Task: estimate the r2SCAN meta-GGA result for VW8Mo4 (R-3m).
Answer: optical absorption per unit volume of a small spherical particle in water between 400 and 700 nm 10 μm²/μm³ and optical absorption per unit volume of a small spherical particle in water between 700 and 1350 nm 4.4 μm²/μm³

Task: estimate the r2SCAN meta-GGA result for monoclinic In₃Rh₂Mg₂ (C2/m, monoclinic).
Answer: optical absorption per unit volume of a small spherical particle in water between 400 and 700 nm 18 μm²/μm³ and optical absorption per unit volume of a small spherical particle in water between 700 and 1350 nm 6.1 μm²/μm³

Q: What does r2SCAN meta-GGA give for orthorhombic Ru₂SrGe₂ (Fddd, orthorhombic)?
A: The optical absorption per unit volume of a small spherical particle in water between 400 and 700 nm is 16 μm²/μm³ and the optical absorption per unit volume of a small spherical particle in water between 700 and 1350 nm is 6.9 μm²/μm³.

Q: What does r2SCAN meta-GGA give for trigonal Ga₂Ti₄CO (P3̄m1, trigonal)?
A: The optical absorption per unit volume of a small spherical particle in water between 400 and 700 nm is 16 μm²/μm³ and the optical absorption per unit volume of a small spherical particle in water between 700 and 1350 nm is 4.7 μm²/μm³.

Q: What does r2SCAN meta-GGA give for orthorhombic Ga₂CuY (Cmcm, orthorhombic)?
A: The optical absorption per unit volume of a small spherical particle in water between 400 and 700 nm is 13 μm²/μm³ and the optical absorption per unit volume of a small spherical particle in water between 700 and 1350 nm is 4.4 μm²/μm³.

Task: estimate the r2SCAN meta-GGA result for monoclinic Ga₄Zn₂Sc₃ (C2/m, monoclinic).
Answer: optical absorption per unit volume of a small spherical particle in water between 400 and 700 nm 14 μm²/μm³ and optical absorption per unit volume of a small spherical particle in water between 700 and 1350 nm 6.2 μm²/μm³

Q: What does r2SCAN meta-GGA give for tetragonal SnZn₂Ir₄Ge (P4/mmm, tetragonal)?
A: The optical absorption per unit volume of a small spherical particle in water between 400 and 700 nm is 17 μm²/μm³ and the optical absorption per unit volume of a small spherical particle in water between 700 and 1350 nm is 7.5 μm²/μm³.

Q: What does r2SCAN meta-GGA give for cubic Rh₆Y₂BC (Fm3̄m, cubic)?
A: The optical absorption per unit volume of a small spherical particle in water between 400 and 700 nm is 11 μm²/μm³ and the optical absorption per unit volume of a small spherical particle in water between 700 and 1350 nm is 2.6 μm²/μm³.

Q: What does r2SCAN meta-GGA give for Zr3Ti3Ge2Si (P-62m)?
A: The optical absorption per unit volume of a small spherical particle in water between 400 and 700 nm is 15 μm²/μm³ and the optical absorption per unit volume of a small spherical particle in water between 700 and 1350 nm is 3.8 μm²/μm³.

Q: What does r2SCAN meta-GGA give for orthorhombic PtTi₂N (Cmcm, orthorhombic)?
A: The optical absorption per unit volume of a small spherical particle in water between 400 and 700 nm is 12 μm²/μm³ and the optical absorption per unit volume of a small spherical particle in water between 700 and 1350 nm is 4.0 μm²/μm³.

Q: What does r2SCAN meta-GGA give for hexagonal Cu₃NiCa₂ (P6₃/mmc, hexagonal)?
A: The optical absorption per unit volume of a small spherical particle in water between 400 and 700 nm is 26 μm²/μm³ and the optical absorption per unit volume of a small spherical particle in water between 700 and 1350 nm is 5.2 μm²/μm³.

Task: estimate the r2SCAN meta-GGA result for monoclinic Zn₂PtSr₂ (C2/m, monoclinic).
Answer: optical absorption per unit volume of a small spherical particle in water between 400 and 700 nm 27 μm²/μm³ and optical absorption per unit volume of a small spherical particle in water between 700 and 1350 nm 7.3 μm²/μm³

Q: What does r2SCAN meta-GGA give for orthorhombic Ga₃ZnPt₂ (Pmc2₁, orthorhombic)?
A: The optical absorption per unit volume of a small spherical particle in water between 400 and 700 nm is 12 μm²/μm³ and the optical absorption per unit volume of a small spherical particle in water between 700 and 1350 nm is 5.1 μm²/μm³.

Task: estimate the r2SCAN meta-GGA result for orthorhombic Sn₄In₂NiSc₂ (Cmmm, orthorhombic).
Answer: optical absorption per unit volume of a small spherical particle in water between 400 and 700 nm 12 μm²/μm³ and optical absorption per unit volume of a small spherical particle in water between 700 and 1350 nm 4.6 μm²/μm³

Task: estimate the r2SCAN meta-GGA result for tetragonal AlY₂Si₂ (P4/mbm, tetragonal).
Answer: optical absorption per unit volume of a small spherical particle in water between 400 and 700 nm 10 μm²/μm³ and optical absorption per unit volume of a small spherical particle in water between 700 and 1350 nm 4.6 μm²/μm³

Task: estimate the r2SCAN meta-GGA result for tetragonal SnRhPd₂ (P4/mmm, tetragonal).
Answer: optical absorption per unit volume of a small spherical particle in water between 400 and 700 nm 13 μm²/μm³ and optical absorption per unit volume of a small spherical particle in water between 700 and 1350 nm 3.8 μm²/μm³

Task: estimate the r2SCAN meta-GGA result for orthorhombic RuMg₂Sc₃ (Cmmm, orthorhombic).
Answer: optical absorption per unit volume of a small spherical particle in water between 400 and 700 nm 18 μm²/μm³ and optical absorption per unit volume of a small spherical particle in water between 700 and 1350 nm 5.8 μm²/μm³

Q: What does r2SCAN meta-GGA give for orthorhombic IrRhTi₆ (Cmmm, orthorhombic)?
A: The optical absorption per unit volume of a small spherical particle in water between 400 and 700 nm is 14 μm²/μm³ and the optical absorption per unit volume of a small spherical particle in water between 700 and 1350 nm is 3.7 μm²/μm³.

Task: estimate the r2SCAN meta-GGA result for La5RhZn4 (P4/mmm).
Answer: optical absorption per unit volume of a small spherical particle in water between 400 and 700 nm 19 μm²/μm³ and optical absorption per unit volume of a small spherical particle in water between 700 and 1350 nm 5.3 μm²/μm³

Q: What does r2SCAN+rVV10 give for tetragonal La₂CaSbN (P4/mmm, tetragonal)?
A: The optical absorption per unit volume of a small spherical particle in water between 400 and 700 nm is 14 μm²/μm³ and the optical absorption per unit volume of a small spherical particle in water between 700 and 1350 nm is 18 μm²/μm³.

Q: What does r2SCAN meta-GGA give for orthorhombic BiRhMg₃ (Pmma, orthorhombic)?
A: The optical absorption per unit volume of a small spherical particle in water between 400 and 700 nm is 16 μm²/μm³ and the optical absorption per unit volume of a small spherical particle in water between 700 and 1350 nm is 6.3 μm²/μm³.

Q: What does r2SCAN meta-GGA give for rhombohedral GaZnPt₂Sc₄ (R3̄m, rhombohedral)?
A: The optical absorption per unit volume of a small spherical particle in water between 400 and 700 nm is 19 μm²/μm³ and the optical absorption per unit volume of a small spherical particle in water between 700 and 1350 nm is 10 μm²/μm³.

Task: estimate the r2SCAN meta-GGA result for monoclinic Rh₃Ca₂Si₅ (C2/c, monoclinic).
Answer: optical absorption per unit volume of a small spherical particle in water between 400 and 700 nm 18 μm²/μm³ and optical absorption per unit volume of a small spherical particle in water between 700 and 1350 nm 6.0 μm²/μm³

Q: What does r2SCAN meta-GGA give for orthorhombic Al₃Ir₂NiTiZr₂ (Amm2, orthorhombic)?
A: The optical absorption per unit volume of a small spherical particle in water between 400 and 700 nm is 12 μm²/μm³ and the optical absorption per unit volume of a small spherical particle in water between 700 and 1350 nm is 3.4 μm²/μm³.